Calculated properties

ordered Ga0.4Al0.6P0.8As0.2 in #44 / GFN1-xTB (tight binding) / lowest optical phonon at the zone centre (negative if imaginary): 65.86 cm⁻¹
NbTa2C2 in #166 / DFT-PBEsol / lowest optical phonon at the zone centre (negative if imaginary): 106.1 cm⁻¹ / resistivity from phonons at 300 K (in the basal plane): 18.37 μΩ cm / resistivity from phonons at 300 K (along c): 10.15 μΩ cm / electron-phonon coupling constant λ: 0.379 / electrons' mean free path at 300 K: 9.245 nm